Calculated properties

[HSE06 ΔSCF on r2SCAN+rVV10 geometries] amorphous Si2N2O with 1.7 NH2, 3.4 OH and 3.4 NH per nm², surface O atom (bonded to 2 Si; 2.8 Å below the surface's top heavy atom; one of 5 alike) (remark: its lab check passed, but had no case like this; one small patch, and a learned potential made the glass; the surface is metastable, as it has a lower form): O 1s CEBE (vs. vacuum, calibrated to one measured line) = 536.62 eV, O 1s CLS relative to the substrate component = 0.30 eV
[r2SCAN+rVV10//rev-vdW-DF2] reaction MoOCl4(g) + 2 CH3OH(g) → Mo(s) + 2 HCHO(g) + 1/2 O2(g) + 4 HCl(g) (remark: this method missed its lab check, putting depositions too far uphill): electronic contribution to the reaction energy = 5.83 eV, reaction Gibbs energy at 200 °C with all gaseous species at partial pressures of 1 bar = 3.04 eV, reaction Gibbs energy at 300 °C with all gaseous species at partial pressures of 1 bar = 2.57 eV, reaction Gibbs energy at 400 °C with all gaseous species at partial pressures of 1 bar = 2.10 eV
[DFT (r2SCAN)] a-InGaZnO (In:Ga:Zn = 1:1:4), O vacancy holding two H (charge +1; as two H on metals; the missing O was bonded to 1 In and 3 Zn; nearest metals Zn at 1.8 Å, Zn at 1.9 Å, Zn at 2.1 Å, In at 2.6 Å and Ga at 3.2 Å) (remark: not checked against measurements; a learned potential made the glass; this form is never the stable one in HSE06): square root of the second central moment of the full EPR spectrum due to In, Ga and H hyperfine interactions = 11.5 mT, square root of the second central moment of the full EPR spectrum due to In, Ga and H hyperfine interactions without the nucleus contributing most = 5.9 mT, spin-density participation ratio normalised to a cell of about 160 atoms = 0.061
[DFT (r2SCAN)] AlN (wurtzite), Sc content 8.33% of cation sites, (0001) thin film under +3% biaxial strain, one quasirandom Al44Sc4N48 supercell, monodomain state (remark: not checked against measurements): elastic constant C11 = 329 GPa, elastic constant C12 = 104 GPa, elastic constant C13 = 111 GPa, elastic constant C33 = 247 GPa, elastic constant C44 = 129 GPa
[scalar-relativistic MP2] isolated neutral Fe–W diatomic system, head-on approach along the lowest potential curve found, at the stated c.m. energy (remark: not checked against measurements): r_min(E = 300 eV) = 0.838 Å, r_min(E = 1000 eV) = 0.637 Å, r_min(E = 3000 eV) = 0.4624 Å
[PBEsol ΔSCF on r2SCAN+rVV10 geometries] clean m-ZrO2(-111), F atom (bonded to Zr of the surface) of reacted XeF2 (split into Xe (on Zr) and 2 × F (on Zr)), at a coverage of 0.75/nm² (remark: not checked against measurements; other products may be lower): F 1s binding energy minus that of F bonded to Xe in gaseous XeF2 = -2.69 eV
[r2SCAN+rVV10] β-phase Si3N4(0001) at coverages of 6.0 NH2 nm⁻² and 6.0 NH nm⁻², reaction N-SiH2I* + N → N-SiHI* + NH (hydrogen abstraction by a radical; following N-H* + SiH2I2 → N-SiH2I* + HI; the grafted Si is bonded to one NH of the surface), cell area 1.50 nm²: E_HOMO (slab, vs. vacuum, after reaction, any gas product removed) = -4.86 eV, slab ε_LUMO referenced to the vacuum level (after the step, any evolved gas removed) = -2.99 eV, reaction-induced change in the cell's outward surface dipole, with any gaseous byproduct removed, relative to the surface before the step = -0.05 e Å
[PBEsol + Kubo-Greenwood] NiSi [Pnma], randomly placed interstitial H atoms, 6.2 per 100 lattice sites, atoms at rest, averaged over directions (remark: not checked against measurements; the extrapolation to zero broadening is over 20% unsure; may be somewhat high, as the method gives the perfect crystal a resistivity too): residual electrical resistivity = 4.4 micro-ohm cm, residual resistivity per unit defect concentration = 0.70 μΩ cm per % of sites